- Ti-Ta-Ir compound Ti₃TaIr₂ [#65]: HSE06 calculated energy gap 0.00 eV
- LaBi2O4Br [P4/mmm], +1.6% uniaxial strain along [100]: HSE06 calculated energy gap 1.98 eV
- GaAlNAs [Pmn21]: PBEsol calculated energy gap 0.00 eV
- MoN₂ (molybdenum nitride) [#194], +2.4% uniaxial strain along [1-100], other dimensions held: GLLB-SC calculated energy gap 1.48 eV
- HfNb₂Si₆ (hafnium niobium silicide) [#21]: AM05 calculated energy gap 0.00 eV
- Pb4CdSTe4 [R-3m], at 2 GPa: CAM-B3LYP calculated energy gap 2.93 eV
- Hf-Pt-Pd compound Hf₄PtPd [#123], +1.2% uniaxial strain along [001]: TM calculated energy gap 0.00 eV
- Ru₂SrSiP [#107]: HISS calculated energy gap 0.00 eV
- Cu₂ZnCl₄ (copper zinc chloride) [#111]: HSE06 calculated energy gap 3.08 eV
- La2TaNb3Au4 [C222]: optB86b-vdW calculated energy gap 0.00 eV
- rutile CrO2 [P42/mnm]: HSE06 (remark: not the ground state; doubtful) calculated energy gap 0.94 eV
- Au₂Fr₂SeS [#38]: r²SCAN calculated energy gap 1.99 eV